Task: estimate the scalar-relativistic LDA result for an isolated neutral Mo–Rh atom pair (classical trajectories on the repulsive branch of the lowest potential curve found, at the stated c.m. energy) (remark: not checked against measurements).
Answer: transport cross section at 100 eV 4.40 Å², transport cross section at 300 eV 2.98 Å², transport cross section at 1000 eV 1.77 Å² and transport cross section at 3000 eV 0.953 Å²

Q: What does scalar-relativistic MP2 give for an isolated neutral Ar–Zn atom pair (classical trajectories on the repulsive branch of the lowest potential curve found, at the stated c.m. energy) (remark: not checked against measurements)?
A: The transport cross section at 100 eV is 3.37 Å², the transport cross section at 300 eV is 1.93 Å², the transport cross section at 1000 eV is 1.01 Å² and the transport cross section at 3000 eV is 0.488 Å².

Task: estimate the scalar-relativistic r2SCAN result for an isolated neutral Na–Sn atom pair (classical trajectories on the repulsive branch of the lowest potential curve found, at the stated c.m. energy) (remark: not checked against measurements).
Answer: transport cross section at 100 eV 3.61 Å², transport cross section at 300 eV 2.18 Å², transport cross section at 1000 eV 1.06 Å² and transport cross section at 3000 eV 0.502 Å²

Task: estimate the scalar-relativistic PBE0 result for an isolated neutral Mn–Ge atom pair (classical trajectories on the repulsive branch of the lowest potential curve found, at the stated c.m. energy) (remark: not checked against measurements).
Answer: transport cross section at 100 eV 3.67 Å², transport cross section at 300 eV 2.24 Å², transport cross section at 1000 eV 1.15 Å² and transport cross section at 3000 eV 0.587 Å²